First-principles data

Formula; Space group; System; Functional; Remark; Result
Ba1 Cu2 Ge2 Lu1; P3̄m1; -; r²SCAN; -; "resistivity from phonons at 300 K (in the basal plane) 40.42 μΩ cm; resistivity from phonons at 300 K (along c) 118.1 μΩ cm; electron-phonon coupling constant λ 0.701; electrons' mean free path at 300 K 7.634 nm"
C1 Hf1 N1 V1; Pmn2₁; -; BEEF-vdW; -; energy of formation -0.72 eV per atom
Al1 Cu1 Hg2 S1 Se3; Cm; -; PET-OMAD-S (machine-learned potential); -; energy of formation -0.42 eV per atom
As1 In3 N1 Sb1; Cm; -; MS1; -; volume 25.9 Å³ per atom
B2 Co1 Ir2 Sc1; Cccm; (010) plane strained biaxially by -2%; r2SCAN+SOC; -; volume 11.7 Å³ per atom
L12-ordered Au₃Cu; -; -; HSE06; without LO-TO splitting; top optical phonon 154 cm⁻¹
Ba1 In1 Rh1 Sn1; R3m; -; r²SCAN; -; "resistivity times mean free path, ρλ (in the basal plane) 15.63 10⁻¹⁶ Ω m²; resistivity times mean free path, ρλ (along c) 22.80 10⁻¹⁶ Ω m²"
TiSiC2; P-4m2; -2% uniaxial strain along [001]; GW (G0W0@PBEsol); -; computed band gap 0.86 eV